DFT results

## oxygen vacancy with an added hydrogen atom near the interface of HfO<sub>2</sub> deposited on GaN(0001), 0.8 Å into the amorphous HfO2 from interface 1, the Ga face, (0001), of GaN against HfO2
HSE06 results
remark: one site in one model; a metastable level; the passivant doesn't stay bonded at the defect; includes a wider rearrangement of the stack; this method missed its lab check
transition level above valence band of GaN (+3/+2): 1.99 eV
transition level above valence band of GaN (+2/+1): 0.96 eV